First-principles data

MnP2S6 in C2 / r2SCAN+rVV10 / shear modulus: 17.9 GPa / E: 43.9 GPa / negative ratio of transverse to axial strain: 0.23 / crystal density: 2.73 g/cm^3 / bulk modulus: 23.0 GPa / elastic anisotropy (universal index): 4.0
Ca2Zn4AlSi3 in P-4m2 / r2SCAN / small-sphere absorption in water over the 400–700 nm range: 9.0 μm²/μm³ / small-sphere absorption in water over the 700–1350 nm range: 6.9 μm²/μm³